r2SCAN run on HgGaF5 (C2/c) finished: theoretical band gap = 2.92 eV
r2SCAN+rVV10 run on RbK2Na6Bi3 (P-3m1) finished: bulk modulus = 19 GPa
r2SCAN+U run on Na₂AgCu₃O₆ (#2) finished: volume = 11.2 Å³ per atom
r2SCAN run on tetragonal germanium phosphide finished: shear modulus = 58 GPa, Young's modulus = 143 GPa
Boltzmann equation in r2SCAN run on Ag₂ZnGeS₄ (#111), temperature: 300 finished: mean lattice thermal conductivity at 300 K by the Boltzmann equation in r2SCAN = 1.10 W/(m K), lattice thermal conductivity in its worst direction at 300 K by the Boltzmann equation in r2SCAN = 0.70 W/(m K), ratio of the best direction's lattice thermal conductivity to the worst's at 300 K by the Boltzmann equation in r2SCAN = 1.85, mean width of the phonons, as a share of their frequency, at 300 K by the Boltzmann equation in r2SCAN = 4.86 %, share of the lattice thermal conductivity that is tunnelling between modes at 300 K by the Boltzmann equation in r2SCAN = 13.79 %
HSE06 with spin-orbit coupling where it matters, at 300 K run on Cu2HgSiSe4 (Pmn21) finished: density-of-states mass of the electrons in HSE06 = 0.12 mₑ
PBEsol run on Pd₂Ag₁₁Zn₇ (#123) finished: shear modulus = 33 GPa, Young's modulus = 92 GPa
derived from the Bethe-Salpeter equation (on r2SCAN's bands) and from G0W0 with the Bethe-Salpeter equation (from r2SCAN) run on C4H4BBr (P21212) finished: surplus of the singlet's energy over twice the triplet's = 0.07 eV, energy of the lowest triplet exciton = 1.02 eV
r2SCAN run on RuBe₃ (#59) finished: energy of formation = -0.40 eV per atom
Boltzmann transport at a constant relaxation time (r2SCAN's bands fitted to HSE06's, with spin-orbit coupling) run on C40 tungsten disilicide finished: Seebeck coefficient with 10²⁰ electrons per cm³ at 600 K from the bands alone = -254 μV/K, conductivity mass with 10²⁰ holes per cm³ at 600 K = 0.52 mₑ, Seebeck coefficient with 10²⁰ holes per cm³ at 600 K from the bands alone = 206 μV/K, ratio of the best axis's peak power factor with electrons at 600 K to the worst axis's at that doping = 1.3, ratio of the best axis's peak power factor with holes at 600 K to the worst axis's at that doping = 4.3, complexity factor with 10²⁰ electrons per cm³ at 600 K = 5.7
Boltzmann equation in r2SCAN run on TiTaOs₄AlSi (#123), temperature: 300 finished: mean width of the phonons, as a share of their frequency, at 300 K by the Boltzmann equation in r2SCAN = 0.43 %, share of the lattice thermal conductivity that is tunnelling between modes at 300 K by the Boltzmann equation in r2SCAN = 0.64 %
r2SCAN run on Na₂Cd₃SnO₆ (#70) finished: theoretical least direct gap = 1.44 eV
r2SCAN+rVV10 run on selenium dioxide (SeO₂) (#19) finished: energy of formation = -0.73 eV per atom [measured: SeO2 (P42/mbc): formation enthalpy = -56.4 kcal/mol (298 K)]
r2SCAN run on ZnGaGeN₃(111) slab (#20) (remark: may be polar) finished: surface energy = 2.33 J/m²
r2SCAN+rVV10 run on Tl₄MgTe₇ (#113) finished: density = 7.57 g/cm³, energy above competing phases = 86 meV/atom, cohesive energy = 2.67 eV/atom, states at Fermi level = 0.38 per eV per atom
r2SCAN run on HfZr₃Tl₂C₂ (#156) finished: density = 10.01 g/cm³, energy above competing phases = 0 meV/atom, cohesive energy = 6.10 eV/atom, states at Fermi level = 0.25 per eV per atom
DD-RSH-CAM with spin-orbit coupling run on Ge₃P₄ (#121) finished: theoretical excess of the least direct gap over the band gap by DD-RSH-CAM = 0.53 eV
r2SCAN+rVV10 run on LiZr₄S₇ (#160) finished: energy of formation = -1.78 eV per atom
r2SCAN run on monoclinic AlNbO4 (C2/m) (remark: without LO-TO splitting) finished: top optical phonon = 934 cm⁻¹
r2SCAN, for the best-conducting or the mean polarisation run on Fe₂Al₃Si (#227) finished: energy of the lowest plasmon for the best-conducting or the mean polarisation = 20.16 eV
Boltzmann equation in the hybrid HSE06 run on SrLa3LuSi3O13 (P21), temperature: 300 finished: mean lattice thermal conductivity at 300 K by the Boltzmann equation in HSE06 = 1.54 W/(m K), lattice thermal conductivity in its worst direction at 300 K by the Boltzmann equation in HSE06 = 1.53 W/(m K), ratio of the best direction's lattice thermal conductivity to the worst's at 300 K by the Boltzmann equation in HSE06 = 1.02, mean width of the phonons, as a share of their frequency, in HSE06 at 300 K = 3.6 %, share of the lattice thermal conductivity that is tunnelling between modes at 300 K by the Boltzmann equation in HSE06 = 33.38 %
r2SCAN run on MnNiAl₂ (#139) finished: volume = 12.7 Å³ per atom
r2SCAN run on Rb₂WO₂F₄ (#2) finished: energy of formation = -2.89 eV per atom
r2SCAN+D4 run on Zr₂PTe₂ (#166) finished: shear modulus = 27 GPa, Young's modulus = 67 GPa